Calculated properties

crystal  space group  system  functional  remark  result
ZnInGaO4  R3m  Li interstitial (Li_i), ordered host, 1×10²⁰ defects per cm³ in charge state +1, excluding free-carrier scattering  HSE06 (partly with r2SCAN force constants) + T-matrix and Boltzmann transport  the same calculation in r2SCAN missed its lab check on dopants that give free carriers; the defect's scattering is probably a little low; the real, disordered material conducts heat much less well  mean phonon-defect scattering rate (0.5 THz) 0.013 ns⁻¹; mean phonon-defect scattering rate (1 THz) 0.21 ns⁻¹; mean phonon-defect scattering rate (1.5 THz) 1.4 ns⁻¹
zinc-blende Si0.5Ge0.5  -  B-Sb pair (B_Ge–Sb_Si), chemically ordered alloy, defect charge 0, point group C_3v  RPBE at r2SCAN's lattice  -  mean distance from B to 3 Si neighbours (for the defect's B, 64-site cell, one k-point) 2.070 Å
H-covered Ge(001)-2×1  -  reaction Si3H8(g) + H* → Si2H5* + SiH4(g) (exchange with a surface group; the molecule's Si atom gives one of its own H atoms to the leaving group, and takes the surface's) at a surface Ge atom, cell cross-section 2.56 nm² parallel to the surface  ωB97M-V//r2SCAN+rVV10  not checked against measurements  adsorption energy before reaction (negative if bound) -0.62 eV; reaction energy (from the separated reactants to the separated products) -0.62 eV; reaction energy (from the separated reactants to the adsorbed products, before desorption) -0.86 eV; desorption energy of the gaseous product 0.23 eV
C  Fd-3m  Al on C's site next to Be on C's site, in its lowest form at each charge  r2SCAN  -  transition level above valence band (+1/0) 0.17 eV; pressure coefficient of the transition level's height above the valence band (+1/0) 1 meV/GPa; pressure coefficient of the transition level's depth below the conduction band (+1/0) 4 meV/GPa
adsorbate-free Ir(111)  -  band of the antisymmetric deformation of GeH3 bonded to Ir (2 modes per cell) at the reacting site after the step GeH4 → GeH3* + H*, cell covering 1.0 square nanometres  r2SCAN+rVV10  such values missed their lab check in r2SCAN+rVV10; the product may have lower forms  harmonic wavenumber of the band's lowest mode 857 cm-1; harmonic wavenumber of the band's highest mode 862 cm-1
rutile TiO2  P42/mnm  F-Mg pair (F_O–Mg_Ti), charge 0, spin 1/2, about C1 symmetry, nucleus: Ti with 5 O at 1.81 to 2.06 Å and 1 F at 2.09 Å, 2.06 Å from the atom with the most spin  HSE06  this charge is never the stable one  principal ⁴⁷Ti hyperfine value (smallest in size) 3.34 MHz; principal ⁴⁷Ti hyperfine value (middle in size) 3.85 MHz; principal ⁴⁷Ti hyperfine value (largest in size) 4.21 MHz; core-polarization part of the isotropic ⁴⁷Ti hyperfine coupling -1.15 MHz
Q³ α-cristobalite SiO2(101) surface (4.9 SiOH nm⁻²)  -  band of the bend of SiH bonded to two N and O (the higher in wavenumber of 2 such; one mode per cell) at the reacting site after the step Hf-O-H* + SiH(NMe2)3 → Hf-O-SiH(NMe2)2* + HNMe2 (earlier: HfCl4 binds at O-H and loses Cl as HCl, then H2O replaces the grafted group's Cl with OH, releasing HCl (three times)), cell covering 1.6 square nanometres  rev-vdW-DF2  such values missed their lab check in r2SCAN+rVV10; the product may have lower forms  harmonic wavenumber 842 cm-1
monoclinic HfO2  P21/c  Nb-Y pair (Nb_Hf–Y_Hf), charge -1, spin 1/2, about C1 symmetry, nucleus: Nb with 7 O at 2.00 to 2.26 Å, part of the defect and with the most spin  DD-PBE0 on HSE06 geometries  -  net spin on the atom (in its Voronoi cell) 0.760 electrons
monoclinic ZrO2  P21/c  F on O's site next to Si on Zr's site, charge 0, spin 1/2, on the O site with 4 Zr at a mean 2.21 Å, about C1 symmetry, nucleus: O with 1 Si at 1.66 Å and 2 Zr at 2.13 to 2.22 Å, 1.66 Å from the atom with the most spin  r2SCAN on HSE06 geometries  this charge is never the stable one  quadrupole coupling eQVzz/h of ¹⁷O -3.05 MHz; net spin on the atom (in its Voronoi cell) 0.051 electrons
GaAlAs2:Si (P-4m2, [Si] = 6.8×10²⁰ cm⁻³, 3.12% of As sites)  -  ordered alloy, periodic dopants in charge state q = 0, undoped lattice parameters from r2SCAN, w/o SOC  HSE06 on r2SCAN geometries  this method missed its lab check  rise of the absorption edge (undoped host with as many holes in rigid bands) 0.254 eV; optical effective mass (undoped host with as many holes in rigid bands) 0.470 m_e; unscreened plasma energy (undoped host with as many holes in rigid bands) 1.42 eV
Mo  Im-3m  free-standing (111) nanofilm (thickness 1.18 nm), 13-atomic-layer slab, ordered F adsorption on the top side at a coverage of 5.8 × 10¹⁴ atoms/cm², conduction along [10-1] at 300 K  r2SCAN  not checked against measurements  ballistic conductance per width 6.05 G₀/nm; ballistic conductance per cross-sectional area 0.396 ×10¹⁵ S/m²; ratio to the bulk's ballistic conductance per area 0.344; ratio to the bulk's conductivity (at the same constant relaxation time) 0.101; ratio to the clean film's ballistic conductance (along the same crystal direction) 0.806
Al2O3 on InGaZn4O7 (both amorphous)  -  Zn atom (bonded to 3 O at 1.97 to 2.16 Å and 1 Zn at 2.81 Å; 1.8 Å from the defect's centre; 2.9 Å into the amorphous InGaZn4O7 from the interface) at an O vacancy (charge 0; 2.2 Å into the amorphous InGaZn4O7 from the interface) in a stack  HSE06  one small model of the interface  intrinsic-atomic-orbital (IAO) charge of Zn (ground state) 1.19 e
(Ga, Sb) co-doped rutile TiO2 with 1 Ga and 1 Sb on Ti sites in 16 formula units  -  lowest-total-energy arrangement found, relaxed lattice and positions, Fmm2  LDA  not checked against measurements  computed band gap 1.8 eV
pristine TiN(100)  -  C atom (in C9H17N2Zr; bonded to H, 2 C and Zr; one of 5 alike) of the adsorbed product of the step ZrCp(NMe2)3 → Zr(C5H5)(NMe2)2* + NMe2*, adsorbed at an areal density of 0.86/nm²  RPBE ΔSCF on r2SCAN+rVV10 geometries  not checked against measurements; the program warned about the relaxation's electronic state; the product may have lower forms  core-level C 1s binding-energy shift (relative to C bonded to H, 2 C and Zr in gaseous ZrCp(NMe2)3, after adding the adsorbate-free surface's work function) -1.95 eV
bilayer of GaSe-type GaInSe2 (Se-Ga-In-Se from the bottom) on GaSe-type GaInSe2 (Se-In-Ga-Se from the bottom) in AbbA BaaB stacking  -  site order: bottom to top, uppercase = anion  HSE06 on r2SCAN+rVV10 geometries  not checked against measurements  computed band gap 1.9 eV
gaseous InF(NH2)2  -  name: diamidofluoroindium  binary-encounter-Bethe (BEB) theory on G0W0 levels//ωB97X-D3(BJ)  not checked against measurements  total electron-impact ionization cross section at 70 eV 10.7 Å²; total electron-impact ionization cross section at 100 eV 10.9 Å²; total electron-impact ionization cross section at 200 eV 9.31 Å²; total electron-impact ionization cross section at 500 eV 5.87 Å²; total electron-impact ionization cross section at 1000 eV 3.67 Å²
WSe2  P63/mmc  2H polytype, pure shear stress on the (0001) plane in the [2-1-10] direction  r2SCAN+rVV10  -  strain energy (at 1.4% shear strain) 0.2 meV/atom; strain energy (at 3.5% shear strain) 1.2 meV/atom; strain energy (at 5.2% shear strain) 2.5 meV/atom; strain energy (at 6.1% shear strain) 3.2 meV/atom; strain energy (at 7% shear strain) 3.9 meV/atom; strain energy (at 7.9% shear strain) 4.7 meV/atom
outward migration of carbon at Ti(0001)  -  1.9 C atoms/nm², from the lowest-energy site at a depth of 2.15–4.3 Å to the lowest-energy site within 2.15 Å below the surface  rev-vdW-DF2  this method missed its lab check; magnetic, but relaxed without spin; a whole plane shifted sideways, so it may depend on the slab's size  overall barrier (without zero-point energy) 1.61 eV; zero-point correction to the barrier -0.03 eV; rate prefactor (300 °C) 8.9e+12 s⁻¹
aqueous conversion of [VO(C6H6O7)(OH)(H2O)] (distorted octahedral, singlet, ligand bound by 1 alcohol O and 2 carboxyl O, protonated at carboxyl O ×2) to [VO(C6H7O7)(OH)2] (octahedral, singlet, ligand bound by 1 alcohol OH and 2 carboxyl O, protonated at carboxyl O ×2 and coordinated alcohol O)  -  balanced by liquid water; ligand, in any protonation state: citrate  PBE0-D3(BJ)/SMD//B3LYP-D4 with no outer waters  not checked against measurements  standard Gibbs energy change at 25 °C 10.0 kJ/mol
amorphous Ga-Zn-O with Ga:Zn = 2:1  -  O atom (bonded to 1 Ga and 2 Zn; 3.45 Å from the defect) at an O vacancy with one H 3.5 Å away (charge -1; as H on metal; the missing O was bonded to 2 Ga and 1 Zn; the metals nearest to the vacant site are Ga at 1.3 Å, Ga at 1.8 Å, Zn at 2.1 Å, Ga at 3.2 Å and Ga at 3.5 Å)  LAK on r2SCAN geometries  such values missed their lab check; a learned potential made the glass; metals trap two of the electrons; the sign means little, as η is near 1  quadrupole coupling C_Q of ¹⁷O -3.70 MHz
amorphous Ta2O5 with a surface OH concentration of 4.7 per nm²  -  reaction O-Zr(NMe2)3* + H2O → O-Zr(NMe2)2(OH)* + HNMe2 (co-reactant's ligand exchange; following O-H* + Zr(NMe2)4 → O-Zr(NMe2)3* + HNMe2; the grafted Zr is bonded to two O and one OH of the surface), cell cross-section 1.27 nm² parallel to the surface  transition-state theory on HSE06-D3(BJ)//r2SCAN+rVV10  r2SCAN+rVV10 missed its lab check on barriers; a higher saddle may lie on the way; one patch of a glass that a learned potential made; the reference surface relaxed to a lower form; the starting fragment isn't quite the equation's  log10 of the rate of crossing the barrier in s⁻¹ (from the gas at 1 Torr, per free site, 100 °C) 0.3; log10 of the rate of crossing the barrier in s⁻¹ (from the gas at 1 Torr, per free site, 200 °C) 0.7; log10 of the rate of crossing the barrier in s⁻¹ (from the gas at 1 Torr, per free site, 300 °C) 1.0; log10 of the rate of crossing the barrier in s⁻¹ (from the gas at 1 Torr, per free site, 400 °C) 1.2; log10 of the rate constant of crossing the barrier in s⁻¹ (from the adsorbed state, 100 °C) 0.7; log10 of the rate constant of crossing the barrier in s⁻¹ (from the adsorbed state, 200 °C) 3.2
amorphous In-Zn oxide (In:Zn = 2:1)  -  Zn atom (bonded to 4 O at 1.89 to 2.04 Å), defect-free, quenched sample 5  r2SCAN with semicore states  such values missed their lab check; a learned potential made the glass  quadrupole coupling C_Q of ⁶⁷Zn 45.3 MHz
initially bare tetragonal SrTiO3(001), TiO2-ended, after adsorbing 9.9 HF per nm²  -  1.21 nm² cell  r2SCAN+rVV10  a rebuilt layer, which a real surface needn't reach  mean Bader charge before the modification (lifted surface O bonded to 3 H of the added atoms) -1.25 e; mean Bader charge after the modification (lifted surface O bonded to 3 H of the added atoms) -1.24 e
reaction AlI* + H* → Al* + HI* on Al/Cu-terminated η2-CuAl(001) (axes b < c < a)  -  -  harmonic transition-state theory on RPBE//rev-vdW-DF2  the path's real top is probably higher; probably too high; only an estimate, as no saddle converged  log10 of the forward rate constant in s⁻¹ (200 °C, per site at unit coverages) -2.9; log10 of the forward rate constant in s⁻¹ (300 °C, per site at unit coverages) 0.1; log10 of the forward rate constant in s⁻¹ (400 °C, per site at unit coverages) 2.2; log10 of the backward rate constant in s⁻¹ (300 °C, per site at unit coverages) 13.1
Si3N4 with an overlayer of SiO2  -  Si atom (bonded to 3 N at 1.82 to 1.93 Å; 5.5 Å from the defect's centre; 2.1 Å into the amorphous Si3N4 from the interface) at a Si dangling bond (backed by three N) with Al in place of the Si (charge -3; spin moment 1 μB; 2.1 Å into the amorphous Si3N4 from the interface) in a stack  PBEsol ΔSCF on HSE06 geometries  atoms' shifts narrowly missed their lab check; one small model of the interface; the frozen core made Si's shifts 12% too large in test molecules  initial-state part of the Si 2p shift (relative to the same atom without the defect) -3.56 eV; final-state (screening) part of the Si 2p shift (relative to the same atom without the defect) -0.11 eV
MgO  Fm-3m  Mn replacing Mg (Mn_Mg), charge 0, spin 5/2, about Oh symmetry, nucleus: O with 5 Mg at 2.06 to 2.11 Å and 1 Mn at 2.16 Å, 2.16 Å from the atom with the most spin, mean of 6 alike  HSE06  -  principal ¹⁷O hyperfine value (smallest in size) -7.13 MHz; principal ¹⁷O hyperfine value (middle in size) -7.13 MHz; principal ¹⁷O hyperfine value (largest in size) -10.6 MHz; core-polarization part of the isotropic ¹⁷O hyperfine coupling 1.16 MHz
substrate-free Hf0.5Zr0.5O2 film with a thickness of 6 cation layers, cut parallel to the (010) plane of the polar Pca21 crystal  -  polar axis c, Hf and Zr in alternate planes, 2×1 cell, bare, doped with 2 N for O and 1 O vacancy per 53 Å² cell, dopants in the second cation layer  r2SCAN+rVV10  this method missed its lab check; the doped film is only metastable with the dopants in the middle; includes a rearrangement of a face with the dopants in the middle  segregation energy from the film's middle (negative if favorable) -0.142 eV per N
Mo_4 on clean IrO2(110)  -  lowest-energy geometry found, no chemical reaction with the support  r2SCAN+rVV10  this method missed its lab check; may include a change of the surface itself; rests on an intact structure that is metastable against reacting with the surface; the thin slab distorts  binding energy per atom against isolated adatoms (positive if bound) 0.32 eV; energy per atom relative to the bulk metal 0.59 eV; binding energy per atom against free atoms (positive if bound) 5.40 eV; energy to split into adsorbed clusters of 2 and 2 atoms -0.20 eV
(B, Gd)-codoped w-AlN with B on 8.33% and Gd on 8.33% of cation sites  -  0 GPa, one Al40B4Gd4N48 quasirandom supercell, lowest of the unconstrained ferroelectric switching paths found, 48 formula units  PBEsol  not checked against measurements  switching barrier 71.6 meV per formula unit
hydroxyl-terminated β-Ga2O3(010), 5.8 terminal OH and 5.8 bridging OH per nm²  -  reaction O-GaEt2* + O3 → O-GaEt(CH2CH2-OOOH)* (oxidant's insertion; following O-H* + GaEt3 → O-GaEt2* + C2H6; the grafted Ga is bonded to one O and one OH of the surface), cell cross-section 1.37 nm² parallel to the surface  r2SCAN+rVV10  not checked against measurements; a higher saddle may lie on the way; a lower path may exist; an electron probably moves on adsorption; one determinant describes ozone poorly; the surface has already gained unpaired spins  activation barrier (from the adsorbed state) 1.36 eV
Σ5 (210)[001] symmetric tilt GB in CsCl-type RuAl with P on Ru sites  -  solute coverage of 0.84 nm⁻²  RPBE  not checked against measurements  segregation energy from the same sort of site in bulk RuAl (negative if bound) (most stable site) -2.43 eV
single H atom adsorbed on Ru(0001) with 1.9 preadsorbed hexafluoroacetylacetonate ligands per nm²  -  1.59 nm² cell, hfac: hexafluoroacetylacetonate  RPBE//rev-vdW-DF2  the same calculation in rev-vdW-DF2 missed its lab check on clean surfaces  formation energy (against H2(g)) -0.58 eV